compound  symmetry  case  method  remark  result  expt.
Bi2CdCaK2  P-4m2, No. 115  -  PBEsol  -  enthalpy of formation -0.6 eV atom⁻¹  -
aluminium oxide (Al2O3)  Pnnm, No. 58  -  HSE06  -  calculated minimum vertical band gap 5.231 eV  Al2O3 (α, R-3c): band gap = 8.8 eV (direct)
ScLiK2I5Br  Cm, No. 8  -  LDA  doubtful: it includes the strain energy of another functional's geometry  enthalpy of formation -1.7 eV atom⁻¹  -
La3In2  Immm  -3.6% biaxial strain in the (010) plane, other dimensions held  BLYP  doubtful: it relaxed to a cell whose proportions differ from the given one's by over 8%  DOS within ~0.2 eV of EF 1.118 states/eV per atom; E_strain 25.28 meV per atom; average in-plane normal stress (+ tensile, − compressive) -3.474 GPa  -
Si5C3Sn2  Imm2, No. 44  -  SevenNet-l3i5 (machine-learned potential)  -  θD^el 348.6 K  -
TiCu2Br6  R-3, No. 148  -  r²SCAN+rVV10  doubtful  reciprocal of the direction-averaged inverse hole effective mass 1.100 mₑ  -
Au2Mg2Ca  I4/mmm, No. 139  -  LDA  -  enthalpy of formation -0.6 eV atom⁻¹  -
Ag2Au3  C2/m, No. 12  +2.4% biaxial strain in the (001) plane  r²SCAN+rVV10  -  DOS within ~0.2 eV of EF 0.249 states/eV per atom; average in-plane normal stress (+ tensile, − compressive) 2.337 GPa  -
NiTaP  P6_3/mmc, No. 194  on the lattice of HfNiP  r²SCAN  -  mean distance to the closest neighbouring atom 2.359 Å; mean bond length between the Ta site and its 12 nearest neighbours 2.802 Å  -
NbS  Pm-3m  -  optB88-vdW  -  DOS within ~0.2 eV of EF 0.544 states/eV per atom  -
RuBa2N2  I4/mmm, No. 139  -  r²SCAN  -  lowest Γ-point phonon frequency excluding acoustic modes (imaginary reported as negative) 74.05 cm-1  -
ordered TiS1.25Te0.75  P3m1, No. 156  +2.4% uniaxial strain along [11-20]  r²SCAN+D3(BJ)-ATM  -  atomic volume 23 Å³ per atom  -
GaCsBr3  C2/m, No. 12  -  PBEsol  -  calculated energy band gap 2.9 eV  -
ordered In0.5Ga0.5P  R3m, No. 160  -  TM  -  atomic volume 23 Å³ per atom  -
VNb2C3  P-3m1, No. 164  -  r²SCAN  -  DOS within ~0.2 eV of EF 0.416 states/eV per atom; polarization-averaged intraband plasma energy 5.644 eV; ab-plane unscreened plasma frequency 5.658 eV; Drude plasma frequency for light polarized along c 5.616 eV; directionally averaged resistivity–mean free path product 8.736 10⁻¹⁶ Ω m²; in-plane ρ0 × λ (⊥ c) 8.671 10⁻¹⁶ Ω m²  -
AgZn2  P-3m1  -  PBEsol  -  θD^el 240.8 K  -